Relaxed structures from a DFT study of a neutral N atom on C's site in clean diamond(001)-2×1

They can include metastable forms and reference structures, such as a clean host or a free molecule. Learned potentials proposed many of the starting structures, and made any amorphous part.

A slab (C223H16N, net moment 1 μB), relaxed in r2SCAN+rVV10 with the first 48 atoms held:
240
Lattice="10.0618 0 0 0 10.0618 0 0 0 25" pbc="T T F"
H 1.184 0 6
H 3.847 0 6
H 6.215 0 6
H 8.878 0 6
H 1.184 2.515 6
H 3.847 2.515 6
H 6.215 2.515 6
H 8.878 2.515 6
H 1.184 5.031 6
H 3.847 5.031 6
H 6.215 5.031 6
H 8.878 5.031 6
H 1.184 7.546 6
H 3.847 7.546 6
H 6.215 7.546 6
H 8.878 7.546 6
C 0.8 0 7.01
C 4.231 0 7.01
C 5.831 0 7.01
C 9.262 0 7.01
C 0.8 2.515 7.01
C 4.231 2.515 7.01
C 5.831 2.515 7.01
C 9.262 2.515 7.01
C 0.8 5.031 7.01
C 4.231 5.031 7.01
C 5.831 5.031 7.01
C 9.262 5.031 7.01
C 0.8 7.546 7.01
C 4.231 7.546 7.01
C 5.831 7.546 7.01
C 9.262 7.546 7.01
C 1.258 1.258 7.785
C 3.773 1.258 7.785
C 6.289 1.258 7.785
C 8.804 1.258 7.785
C 1.258 3.773 7.785
C 3.773 3.773 7.785
C 6.289 3.773 7.785
C 8.804 3.773 7.785
C 1.258 6.289 7.785
C 3.773 6.289 7.785
C 6.289 6.289 7.785
C 8.804 6.289 7.785
C 1.258 8.804 7.785
C 3.773 8.804 7.785
C 6.289 8.804 7.785
C 8.804 8.804 7.785
C 2.515 1.258 8.624
C 7.546 1.258 8.624
C 2.515 3.773 8.624
C 7.546 3.773 8.624
C 2.515 6.289 8.624
C 7.546 6.289 8.624
C 2.515 8.804 8.624
C 7.546 8.804 8.624
C 0 1.258 8.781
C 5.031 1.258 8.781
C 0 3.773 8.781
C 5.031 3.773 8.781
C 0 6.289 8.781
C 5.031 6.289 8.781
C 0 8.804 8.781
C 5.031 8.804 8.781
C 2.515 0 9.547
C 7.546 0 9.547
C 2.515 2.515 9.547
C 7.546 2.515 9.547
C 2.515 5.031 9.547
C 7.546 5.031 9.547
C 2.515 7.547 9.547
C 7.546 7.547 9.547
C 0 0 9.633
C 5.031 0 9.633
C 0 2.515 9.633
C 5.031 2.515 9.633
C 0 5.031 9.633
C 5.031 5.031 9.633
C 0 7.547 9.633
C 5.031 7.547 9.633
C 1.269 0 10.481
C 3.762 0 10.481
C 6.3 0 10.481
C 8.793 0 10.481
C 1.269 2.515 10.481
C 3.762 2.515 10.481
C 6.3 2.515 10.481
C 8.793 2.515 10.481
C 1.269 5.031 10.481
C 3.762 5.031 10.481
C 6.3 5.031 10.481
C 8.793 5.031 10.481
C 1.269 7.547 10.481
C 3.762 7.547 10.481
C 6.3 7.547 10.481
C 8.793 7.547 10.481
C 1.27 1.257 11.37
C 3.761 1.257 11.37
C 6.301 1.257 11.37
C 8.792 1.257 11.37
C 1.27 3.773 11.37
C 3.761 3.773 11.369
C 6.301 3.773 11.37
C 8.792 3.773 11.37
C 1.27 6.289 11.37
C 3.761 6.289 11.37
C 6.301 6.289 11.37
C 8.792 6.289 11.37
C 1.27 8.804 11.371
C 3.761 8.804 11.37
C 6.301 8.804 11.37
C 8.792 8.804 11.371
C 0 1.257 12.26
C 2.515 1.257 12.26
C 5.031 1.257 12.259
C 7.546 1.257 12.26
C 0 3.773 12.259
C 2.515 3.773 12.259
C 5.031 3.773 12.259
C 7.546 3.773 12.26
C 0 6.289 12.26
C 2.515 6.289 12.26
C 5.031 6.289 12.259
C 7.546 6.289 12.26
C 0 8.804 12.261
C 2.516 8.804 12.261
C 5.031 8.804 12.26
C 7.546 8.804 12.261
C 2.516 0 13.144
C 7.546 0 13.144
C 2.515 2.515 13.141
C 7.547 2.515 13.142
C 2.515 5.031 13.141
C 7.547 5.031 13.142
C 2.516 7.546 13.144
C 7.546 7.546 13.144
C 0 0 13.157
C 5.031 0 13.156
C 0 2.515 13.155
C 5.031 2.515 13.154
C 0 5.031 13.155
C 5.031 5.031 13.154
C 0 7.546 13.157
C 5.031 7.546 13.156
C 1.279 0 14.041
C 3.753 0 14.04
C 6.309 0 14.04
C 8.783 0 14.04
C 1.278 2.515 14.038
C 3.752 2.515 14.037
C 6.31 2.515 14.038
C 8.784 2.515 14.039
C 1.278 5.031 14.038
C 3.752 5.031 14.037
C 6.31 5.031 14.038
C 8.784 5.031 14.039
C 1.279 7.546 14.041
C 3.753 7.546 14.04
C 6.309 7.546 14.04
C 8.783 7.546 14.04
C 1.28 1.26 14.929
C 3.753 1.259 14.929
C 6.309 1.258 14.93
C 8.783 1.258 14.929
C 1.277 3.773 14.925
C 3.752 3.773 14.922
C 6.31 3.773 14.923
C 8.783 3.773 14.927
C 1.28 6.287 14.929
C 3.753 6.287 14.929
C 6.309 6.288 14.93
C 8.783 6.288 14.929
C 1.279 8.804 14.929
C 3.752 8.804 14.929
C 6.309 8.804 14.929
C 8.782 8.804 14.93
C 0 1.258 15.747
C 0 3.773 15.745
C 5.032 3.773 15.735
C 0 6.288 15.747
C 0 8.804 15.747
C 5.03 8.804 15.746
C 5.032 1.261 15.751
C 5.032 6.285 15.751
C 2.519 1.261 15.9
C 7.545 1.259 15.899
C 2.513 3.773 15.89
C 7.546 3.773 15.894
C 2.519 6.286 15.9
C 7.545 6.288 15.899
C 2.516 8.804 15.899
C 7.545 8.804 15.9
C -0.001 0 16.584
C 5.028 0 16.584
C 0.001 2.516 16.584
C 5.026 2.528 16.582
C 0.001 5.03 16.584
C 5.026 5.018 16.582
C 0 7.546 16.584
C 5.027 7.546 16.584
C 2.515 0.002 16.841
C 7.544 0.001 16.842
C 2.519 2.528 16.838
C 7.544 2.519 16.837
C 2.519 5.019 16.838
C 7.544 5.027 16.837
C 2.515 7.544 16.841
C 7.544 7.545 16.842
C 1.168 0.001 17.641
C 3.86 0.007 17.642
C 6.195 0.002 17.643
C 8.893 0.001 17.642
C 1.171 2.519 17.644
C 3.883 2.547 17.618
C 6.192 2.527 17.636
C 8.892 2.517 17.641
C 1.171 5.028 17.644
C 3.883 4.999 17.618
C 6.192 5.019 17.636
C 8.892 5.03 17.641
C 1.168 7.545 17.641
C 3.86 7.539 17.642
C 6.195 7.544 17.643
C 8.893 7.546 17.642
C 0.699 1.259 18.325
C 4.334 1.279 18.32
C 5.716 1.267 18.311
C 9.363 1.259 18.326
C 0.696 3.773 18.327
C 5.749 3.773 18.346
C 9.36 3.773 18.327
C 0.699 6.287 18.325
C 4.334 6.267 18.32
C 5.716 6.279 18.311
C 9.363 6.287 18.326
C 0.699 8.804 18.326
C 4.328 8.804 18.329
C 5.723 8.804 18.328
C 9.363 8.804 18.326
N 4.254 3.773 18.398

A slab (C223H16N, net moment 1 μB), relaxed in r2SCAN+rVV10 with the first 48 atoms held:
240
Lattice="10.0618 0 0 0 10.0618 0 0 0 25" pbc="T T F"
H 1.184 0 6
H 3.847 0 6
H 6.215 0 6
H 8.878 0 6
H 1.184 2.515 6
H 3.847 2.515 6
H 6.215 2.515 6
H 8.878 2.515 6
H 1.184 5.031 6
H 3.847 5.031 6
H 6.215 5.031 6
H 8.878 5.031 6
H 1.184 7.546 6
H 3.847 7.546 6
H 6.215 7.546 6
H 8.878 7.546 6
C 0.8 0 7.01
C 4.231 0 7.01
C 5.831 0 7.01
C 9.262 0 7.01
C 0.8 2.515 7.01
C 4.231 2.515 7.01
C 5.831 2.515 7.01
C 9.262 2.515 7.01
C 0.8 5.031 7.01
C 4.231 5.031 7.01
C 5.831 5.031 7.01
C 9.262 5.031 7.01
C 0.8 7.546 7.01
C 4.231 7.546 7.01
C 5.831 7.546 7.01
C 9.262 7.546 7.01
C 1.258 1.258 7.785
C 3.773 1.258 7.785
C 6.289 1.258 7.785
C 8.804 1.258 7.785
C 1.258 3.773 7.785
C 3.773 3.773 7.785
C 6.289 3.773 7.785
C 8.804 3.773 7.785
C 1.258 6.289 7.785
C 3.773 6.289 7.785
C 6.289 6.289 7.785
C 8.804 6.289 7.785
C 1.258 8.804 7.785
C 3.773 8.804 7.785
C 6.289 8.804 7.785
C 8.804 8.804 7.785
C 2.515 1.258 8.624
C 7.546 1.258 8.624
C 2.515 3.773 8.624
C 7.546 3.773 8.624
C 2.515 6.289 8.624
C 7.546 6.289 8.624
C 2.515 8.804 8.624
C 7.546 8.804 8.624
C 0 1.258 8.781
C 5.031 1.258 8.781
C 0 3.773 8.781
C 5.031 3.773 8.781
C 0 6.289 8.781
C 5.031 6.289 8.781
C 0 8.804 8.781
C 5.031 8.804 8.781
C 2.515 0 9.546
C 7.546 0 9.547
C 2.515 2.516 9.546
C 7.546 2.516 9.547
C 2.515 5.031 9.547
C 7.546 5.031 9.547
C 2.515 7.546 9.547
C 7.546 7.546 9.547
C 0 0 9.633
C 5.031 0 9.633
C 0 2.516 9.633
C 5.031 2.516 9.633
C 0 5.031 9.633
C 5.031 5.031 9.633
C 0 7.546 9.633
C 5.031 7.546 9.633
C 1.268 0 10.48
C 3.762 0 10.48
C 6.3 0 10.481
C 8.793 0 10.481
C 1.268 2.516 10.48
C 3.762 2.516 10.48
C 6.3 2.516 10.481
C 8.793 2.516 10.481
C 1.268 5.031 10.481
C 3.762 5.031 10.481
C 6.3 5.031 10.481
C 8.793 5.031 10.481
C 1.268 7.546 10.481
C 3.762 7.546 10.481
C 6.3 7.546 10.481
C 8.793 7.546 10.482
C 1.27 1.258 11.369
C 3.761 1.258 11.369
C 6.301 1.258 11.37
C 8.792 1.258 11.37
C 1.27 3.773 11.37
C 3.761 3.773 11.37
C 6.301 3.773 11.37
C 8.792 3.773 11.37
C 1.27 6.288 11.37
C 3.761 6.288 11.37
C 6.301 6.288 11.37
C 8.792 6.288 11.371
C 1.27 8.804 11.37
C 3.761 8.804 11.37
C 6.301 8.804 11.37
C 8.792 8.804 11.371
C 0 1.258 12.259
C 2.515 1.258 12.259
C 5.031 1.258 12.259
C 7.546 1.258 12.26
C 0 3.773 12.26
C 2.515 3.774 12.259
C 5.031 3.774 12.259
C 7.546 3.773 12.261
C 0 6.288 12.26
C 2.515 6.289 12.26
C 5.031 6.289 12.26
C 7.546 6.288 12.261
C 0 8.804 12.26
C 2.515 8.804 12.259
C 5.031 8.804 12.259
C 7.546 8.804 12.261
C 2.515 0 13.141
C 7.546 0.001 13.144
C 2.515 2.516 13.14
C 7.547 2.516 13.143
C 2.516 5.031 13.142
C 7.546 5.03 13.145
C 2.515 7.546 13.142
C 7.546 7.546 13.143
C 0 0 13.156
C 5.031 0 13.155
C -0.001 2.516 13.155
C 5.032 2.516 13.154
C 0 5.03 13.156
C 5.031 5.031 13.156
C -0.001 7.546 13.156
C 5.031 7.546 13.155
C 1.279 0 14.038
C 3.753 -0.001 14.036
C 6.308 0.001 14.041
C 8.784 0 14.04
C 1.278 2.516 14.037
C 3.753 2.516 14.036
C 6.31 2.516 14.04
C 8.784 2.516 14.04
C 1.279 5.031 14.04
C 3.753 5.032 14.039
C 6.308 5.031 14.043
C 8.784 5.031 14.041
C 1.278 7.546 14.038
C 3.753 7.545 14.038
C 6.31 7.546 14.04
C 8.783 7.546 14.04
C 1.278 1.259 14.925
C 3.753 1.258 14.923
C 6.31 1.261 14.93
C 8.784 1.259 14.929
C 1.279 3.771 14.927
C 3.754 3.773 14.925
C 6.31 3.771 14.932
C 8.784 3.773 14.93
C 1.279 6.288 14.928
C 3.753 6.289 14.928
C 6.308 6.289 14.931
C 8.782 6.289 14.93
C 1.278 8.803 14.927
C 3.752 8.803 14.925
C 6.31 8.804 14.927
C 8.782 8.805 14.929
C 0.002 1.258 15.747
C 5.026 1.258 15.748
C 0.003 3.773 15.747
C 5.026 3.777 15.75
C 0 6.288 15.747
C 5.03 6.287 15.749
C -0.001 8.804 15.746
C 5.031 8.803 15.741
C 2.52 1.255 15.892
C 7.547 1.26 15.901
C 2.521 3.776 15.896
C 7.548 3.774 15.901
C 2.516 6.288 15.896
C 7.545 6.288 15.902
C 2.515 8.802 15.894
C 7.545 8.804 15.9
C 0.001 0 16.584
C 0.007 2.516 16.583
C 5.044 2.522 16.584
C 0.001 5.031 16.585
C 5.027 5.029 16.591
C -0.001 7.546 16.584
C 5.028 7.548 16.583
C 5.027 10.058 16.576
C 7.544 0.003 16.843
C 2.517 2.514 16.819
C 7.547 2.518 16.84
C 2.519 5.03 16.84
C 7.541 5.029 16.845
C 2.516 7.545 16.838
C 7.543 7.547 16.844
C 2.514 10.061 16.833
C 3.857 0.01 17.621
C 6.19 0.001 17.639
C 8.895 0.001 17.644
N 3.892 2.519 17.605
C 6.194 2.53 17.645
C 8.9 2.517 17.645
C 1.172 5.031 17.64
C 3.865 5.012 17.634
C 6.187 5.02 17.641
C 8.894 5.029 17.644
C 1.169 7.546 17.639
C 3.861 7.545 17.637
C 6.191 7.547 17.642
C 8.893 7.546 17.643
C 1.17 10.061 17.638
C 1.186 2.516 17.657
C 0.707 1.255 18.329
C 4.32 1.267 18.321
C 5.712 1.27 18.301
C 9.371 1.259 18.326
C 0.707 3.776 18.33
C 9.371 3.773 18.328
C 0.701 6.289 18.325
C 4.331 6.28 18.322
C 5.717 6.285 18.319
C 9.365 6.288 18.326
C 0.701 8.803 18.324
C 4.325 8.812 18.323
C 5.719 8.808 18.326
C 9.365 8.804 18.326
C 4.292 3.774 18.413
C 5.743 3.768 18.369

A slab (C223H16N, net moment 1 μB), relaxed in r2SCAN+rVV10 with the first 48 atoms held:
240
Lattice="10.0618 0 0 0 10.0618 0 0 0 25" pbc="T T F"
H 1.184 0 6
H 3.847 0 6
H 6.215 0 6
H 8.878 0 6
H 1.184 2.515 6
H 3.847 2.515 6
H 6.215 2.515 6
H 8.878 2.515 6
H 1.184 5.031 6
H 3.847 5.031 6
H 6.215 5.031 6
H 8.878 5.031 6
H 1.184 7.546 6
H 3.847 7.546 6
H 6.215 7.546 6
H 8.878 7.546 6
C 0.8 0 7.01
C 4.231 0 7.01
C 5.831 0 7.01
C 9.262 0 7.01
C 0.8 2.515 7.01
C 4.231 2.515 7.01
C 5.831 2.515 7.01
C 9.262 2.515 7.01
C 0.8 5.031 7.01
C 4.231 5.031 7.01
C 5.831 5.031 7.01
C 9.262 5.031 7.01
C 0.8 7.546 7.01
C 4.231 7.546 7.01
C 5.831 7.546 7.01
C 9.262 7.546 7.01
C 1.258 1.258 7.785
C 3.773 1.258 7.785
C 6.289 1.258 7.785
C 8.804 1.258 7.785
C 1.258 3.773 7.785
C 3.773 3.773 7.785
C 6.289 3.773 7.785
C 8.804 3.773 7.785
C 1.258 6.289 7.785
C 3.773 6.289 7.785
C 6.289 6.289 7.785
C 8.804 6.289 7.785
C 1.258 8.804 7.785
C 3.773 8.804 7.785
C 6.289 8.804 7.785
C 8.804 8.804 7.785
C 2.515 1.258 8.624
C 7.546 1.258 8.624
C 2.515 3.773 8.624
C 7.546 3.773 8.624
C 2.515 6.289 8.624
C 7.546 6.289 8.624
C 2.515 8.804 8.624
C 7.546 8.804 8.624
C 0 1.258 8.781
C 5.031 1.258 8.781
C 0 3.773 8.781
C 5.031 3.773 8.781
C 0 6.289 8.781
C 5.031 6.289 8.781
C 0 8.804 8.781
C 5.031 8.804 8.781
C 2.515 0 9.547
C 7.546 0 9.547
C 2.515 2.515 9.546
C 7.546 2.515 9.547
C 2.515 5.031 9.547
C 7.546 5.031 9.547
C 2.515 7.546 9.547
C 7.546 7.546 9.547
C 0 0 9.633
C 5.031 0 9.633
C 0 2.515 9.633
C 5.031 2.515 9.633
C 0 5.031 9.633
C 5.031 5.031 9.633
C 0 7.546 9.633
C 5.031 7.546 9.633
C 1.268 0 10.481
C 3.762 0 10.481
C 6.3 0 10.481
C 8.793 0 10.481
C 1.268 2.515 10.48
C 3.762 2.515 10.48
C 6.3 2.515 10.481
C 8.793 2.515 10.481
C 1.268 5.031 10.481
C 3.762 5.031 10.481
C 6.3 5.031 10.481
C 8.793 5.031 10.481
C 1.268 7.546 10.481
C 3.762 7.546 10.481
C 6.299 7.546 10.482
C 8.793 7.546 10.481
C 1.27 1.258 11.369
C 3.761 1.258 11.369
C 6.301 1.258 11.37
C 8.791 1.258 11.37
C 1.27 3.773 11.369
C 3.761 3.773 11.369
C 6.301 3.773 11.37
C 8.791 3.773 11.37
C 1.27 6.288 11.37
C 3.761 6.288 11.37
C 6.301 6.288 11.371
C 8.792 6.288 11.371
C 1.27 8.804 11.37
C 3.761 8.804 11.37
C 6.301 8.805 11.371
C 8.792 8.805 11.371
C 0 1.258 12.26
C 2.515 1.257 12.258
C 5.031 1.258 12.26
C 7.546 1.258 12.26
C 0 3.773 12.26
C 2.515 3.773 12.258
C 5.031 3.773 12.26
C 7.546 3.773 12.26
C 0 6.288 12.26
C 2.515 6.289 12.259
C 5.031 6.288 12.26
C 7.546 6.289 12.261
C 0 8.804 12.26
C 2.515 8.804 12.259
C 5.031 8.804 12.26
C 7.546 8.804 12.261
C 2.516 0 13.142
C 7.546 0 13.143
C 2.515 2.515 13.14
C 7.546 2.515 13.143
C 2.515 5.031 13.142
C 7.546 5.031 13.143
C 2.515 7.546 13.142
C 7.546 7.546 13.143
C -0.001 0.001 13.157
C 5.032 0.001 13.157
C 5.033 2.515 13.155
C 10.06 2.515 13.155
C 5.032 5.029 13.157
C 10.061 5.029 13.157
C -0.001 7.546 13.156
C 5.032 7.546 13.156
C 6.311 0 14.041
C 8.782 0 14.041
C 1.278 2.516 14.035
C 3.753 2.515 14.036
C 6.311 2.515 14.04
C 8.782 2.515 14.04
C 1.28 5.032 14.039
C 3.751 5.032 14.039
C 6.31 5.031 14.041
C 8.782 5.031 14.041
C 1.278 7.546 14.037
C 3.753 7.546 14.037
C 6.311 7.546 14.04
C 8.782 7.546 14.04
C 1.28 10.06 14.039
C 3.751 10.06 14.039
C 1.274 1.263 14.927
C 3.757 1.263 14.928
C 6.312 1.258 14.93
C 8.781 1.258 14.929
C 1.274 3.768 14.928
C 3.757 3.768 14.928
C 6.311 3.773 14.93
C 8.781 3.773 14.929
C 1.277 6.289 14.927
C 3.753 6.289 14.926
C 6.311 6.289 14.93
C 8.782 6.289 14.93
C 1.278 8.804 14.926
C 3.754 8.804 14.927
C 6.311 8.804 14.93
C 8.782 8.804 14.93
C 5.034 1.257 15.746
C 10.059 1.257 15.746
C 5.033 3.774 15.746
C 10.059 3.774 15.746
C 5.032 6.289 15.744
C 10.06 6.289 15.745
C -0.001 8.804 15.744
C 5.033 8.804 15.745
C 2.515 1.244 15.887
C 7.546 1.258 15.905
C 2.515 3.787 15.887
C 7.546 3.773 15.905
C 2.515 6.288 15.891
C 7.546 6.288 15.904
C 2.516 8.805 15.891
C 7.547 8.805 15.904
C 0.002 2.516 16.579
C 5.029 2.515 16.579
C 0.001 5.032 16.584
C 5.028 5.032 16.583
C 0 7.547 16.583
C 5.031 7.546 16.583
C 0.002 10.06 16.583
C 5.03 10.061 16.584
C 2.516 0.002 16.843
C 7.547 0.003 16.849
N 2.515 2.515 16.832
C 7.546 2.515 16.85
C 2.515 5.029 16.843
C 7.546 5.028 16.849
C 2.516 7.546 16.839
C 7.546 7.546 16.847
C 1.168 0 17.633
C 3.864 0.001 17.633
C 6.19 0.003 17.647
C 8.905 0.004 17.644
C 1.141 2.517 17.64
C 3.891 2.515 17.641
C 8.906 2.515 17.65
C 1.167 5.03 17.633
C 3.863 5.031 17.633
C 6.188 5.027 17.644
C 8.903 5.028 17.647
C 1.169 7.547 17.637
C 3.862 7.546 17.636
C 6.193 7.547 17.644
C 8.899 7.546 17.644
C 6.186 2.516 17.65
C 0.725 1.252 18.341
C 4.304 1.252 18.344
C 5.708 1.26 18.333
C 9.386 1.259 18.333
C 0.726 3.779 18.343
C 4.304 3.779 18.343
C 5.707 3.772 18.334
C 9.385 3.771 18.332
C 0.703 6.289 18.321
C 4.326 6.289 18.324
C 5.717 6.288 18.324
C 9.373 6.288 18.328
C 0.705 8.804 18.325
C 4.329 8.804 18.321
C 5.719 8.805 18.328
C 9.376 8.805 18.325

A slab (C223H16N, net moment 1 μB), relaxed in r2SCAN+rVV10 with the first 48 atoms held:
240
Lattice="10.0618 0 0 0 10.0618 0 0 0 25" pbc="T T F"
H 1.184 0 6
H 3.847 0 6
H 6.215 0 6
H 8.878 0 6
H 1.184 2.515 6
H 3.847 2.515 6
H 6.215 2.515 6
H 8.878 2.515 6
H 1.184 5.031 6
H 3.847 5.031 6
H 6.215 5.031 6
H 8.878 5.031 6
H 1.184 7.546 6
H 3.847 7.546 6
H 6.215 7.546 6
H 8.878 7.546 6
C 0.8 0 7.01
C 4.231 0 7.01
C 5.831 0 7.01
C 9.262 0 7.01
C 0.8 2.515 7.01
C 4.231 2.515 7.01
C 5.831 2.515 7.01
C 9.262 2.515 7.01
C 0.8 5.031 7.01
C 4.231 5.031 7.01
C 5.831 5.031 7.01
C 9.262 5.031 7.01
C 0.8 7.546 7.01
C 4.231 7.546 7.01
C 5.831 7.546 7.01
C 9.262 7.546 7.01
C 1.258 1.258 7.785
C 3.773 1.258 7.785
C 6.289 1.258 7.785
C 8.804 1.258 7.785
C 1.258 3.773 7.785
C 3.773 3.773 7.785
C 6.289 3.773 7.785
C 8.804 3.773 7.785
C 1.258 6.289 7.785
C 3.773 6.289 7.785
C 6.289 6.289 7.785
C 8.804 6.289 7.785
C 1.258 8.804 7.785
C 3.773 8.804 7.785
C 6.289 8.804 7.785
C 8.804 8.804 7.785
C 2.515 1.258 8.624
C 7.546 1.258 8.623
C 2.515 3.773 8.624
C 7.546 3.773 8.623
C 2.515 6.289 8.624
C 7.546 6.289 8.623
C 2.515 8.804 8.624
C 7.546 8.804 8.623
C 0.001 1.258 8.781
C 5.03 1.258 8.781
C 0.001 3.773 8.781
C 5.03 3.773 8.781
C 0.001 6.289 8.781
C 5.03 6.289 8.781
C 0.001 8.804 8.781
C 5.03 8.804 8.781
C 2.515 0 9.547
C 7.547 0 9.546
C 2.515 2.515 9.547
C 7.547 2.515 9.546
C 2.515 5.031 9.547
C 7.547 5.031 9.546
C 2.515 7.546 9.547
C 7.547 7.546 9.546
C 0.001 0 9.633
C 5.03 0 9.633
C 0.001 2.515 9.633
C 5.03 2.515 9.633
C 0.001 5.031 9.633
C 5.03 5.031 9.633
C 0.001 7.546 9.633
C 5.03 7.546 9.633
C 1.269 0 10.482
C 3.761 0 10.482
C 6.299 -0.001 10.48
C 8.795 -0.001 10.48
C 1.269 2.516 10.482
C 3.761 2.516 10.481
C 6.299 2.516 10.479
C 8.795 2.516 10.479
C 1.269 5.031 10.482
C 3.761 5.031 10.481
C 6.299 5.032 10.48
C 8.795 5.032 10.48
C 1.27 7.546 10.483
C 3.761 7.546 10.482
C 6.298 7.546 10.48
C 8.795 7.546 10.48
C 1.27 1.258 11.372
C 3.76 1.258 11.371
C 6.301 1.257 11.367
C 8.794 1.257 11.368
C 1.27 3.773 11.372
C 3.76 3.774 11.371
C 6.301 3.774 11.367
C 8.794 3.774 11.368
C 1.271 6.288 11.373
C 3.759 6.289 11.372
C 6.3 6.289 11.369
C 8.793 6.29 11.369
C 1.271 8.804 11.373
C 3.759 8.804 11.372
C 6.3 8.803 11.369
C 8.793 8.803 11.369
C 0.001 1.258 12.261
C 2.515 1.258 12.264
C 5.029 1.257 12.258
C 7.548 1.256 12.254
C 0.001 3.773 12.261
C 2.515 3.773 12.264
C 5.029 3.774 12.258
C 7.548 3.775 12.254
C 0.001 6.289 12.262
C 2.515 6.288 12.265
C 5.028 6.289 12.26
C 7.548 6.291 12.256
C 0.001 8.804 12.262
C 2.515 8.805 12.265
C 5.028 8.804 12.26
C 7.548 8.802 12.256
C 2.516 0.003 13.15
C 2.514 2.516 13.147
C 7.55 2.516 13.131
C 7.549 5.036 13.134
C 2.513 7.546 13.148
C 7.544 7.546 13.142
C 7.549 10.056 13.133
C 0.001 0.001 13.158
C 5.03 0 13.154
C 0.001 2.516 13.157
C 5.031 2.516 13.151
C 0.001 5.03 13.159
C 2.516 5.028 13.15
C 5.03 5.031 13.154
C 5.027 7.546 13.157
C 10.06 7.546 13.158
C 1.279 0.003 14.048
C 3.753 0.005 14.048
C 1.279 2.516 14.048
C 3.75 2.516 14.042
C 6.316 2.516 14.02
C 8.783 2.516 14.034
C 1.279 5.028 14.049
C 3.753 5.026 14.049
C 6.314 5.038 14.024
C 8.782 5.033 14.036
C 1.275 7.546 14.044
C 3.749 7.546 14.045
C 6.303 7.546 14.04
C 8.779 7.546 14.041
C 6.314 10.054 14.024
C 8.782 10.06 14.035
C 6.323 1.243 14.895
C 1.28 1.264 14.942
C 3.756 1.272 14.941
C 8.781 1.256 14.921
C 1.28 3.767 14.944
C 3.756 3.76 14.942
C 6.323 3.788 14.896
C 8.781 3.775 14.922
C 1.274 6.288 14.934
C 3.747 6.285 14.936
C 6.303 6.287 14.927
C 8.777 6.288 14.93
C 1.274 8.805 14.933
C 3.747 8.808 14.934
C 6.303 8.805 14.926
C 8.777 8.804 14.928
C 5.064 1.28 15.715
C 10.052 1.258 15.746
C 5.064 3.751 15.717
C 10.052 3.773 15.748
C 5.024 8.815 15.749
C 10.054 8.804 15.748
C 5.025 6.277 15.751
C 10.054 6.288 15.75
C 2.52 1.267 15.935
C 7.542 1.254 15.882
C 2.52 3.764 15.936
C 7.542 3.777 15.883
C 2.506 6.287 15.906
C 7.534 6.288 15.899
C 2.506 8.806 15.905
C 7.534 8.805 15.897
N 5.151 2.515 16.445
C 5.02 0.029 16.587
C 10.047 0.001 16.583
C 10.03 2.515 16.583
C 5.02 5.001 16.591
C 10.047 5.03 16.588
C 5.021 7.547 16.589
C 10.051 7.547 16.587
C 2.503 0.003 16.847
C 7.529 0.005 16.833
C 7.53 2.515 16.819
C 2.503 5.028 16.849
C 7.53 5.026 16.835
C 2.504 7.547 16.847
C 7.532 7.547 16.841
C 2.472 2.515 16.923
C 1.146 0.003 17.647
C 3.845 0.023 17.635
C 6.173 0.024 17.637
C 1.105 2.515 17.641
C 6.161 2.516 17.586
C 8.86 2.515 17.634
C 3.845 5.008 17.638
C 6.176 5.008 17.643
C 8.87 5.033 17.64
C 1.153 7.546 17.649
C 3.85 7.546 17.645
C 6.184 7.546 17.646
C 8.877 7.546 17.642
C 8.872 10.06 17.635
C 1.148 5.028 17.653
C 3.61 2.515 18.02
C 0.657 1.259 18.332
C 4.273 1.296 18.346
C 5.705 1.293 18.315
C 9.327 1.255 18.324
C 4.271 3.734 18.348
C 5.706 3.737 18.315
C 0.658 3.771 18.333
C 9.327 3.774 18.325
C 0.679 6.288 18.332
C 4.321 6.276 18.322
C 5.709 6.276 18.321
C 9.342 6.289 18.327
C 0.678 8.807 18.33
C 4.321 8.817 18.321
C 5.707 8.818 18.32
C 9.343 8.805 18.325
